Calculated properties

ωB97M-V//ωB97X-D3(BJ) gives the gas-phase dissociative ionization e⁻ + PhCOOH → C7H5O2 (SMILES [O]C(=O)c1ccccc1) + H⁺ + 2 e⁻ (parent molecule: benzoic acid) a thermochemical threshold at 0 K of 18.14 eV.